First-principles data

RPBE//rev-vdW-DF2 gives the elementary step RuH(PF₂)₂* + * → RuH(PF₂)* + PF₂* on Ru(0001) (remark: this method puts whole depositions too far uphill) a reaction energy with each species adsorbed separately of -0.08 eV.
rev-vdW-DF2 gives the elementary step CF* -> C* + F* on the Mo(110) surface (remark: not checked against measurements) a reaction energy with each species adsorbed separately of -1.49 eV.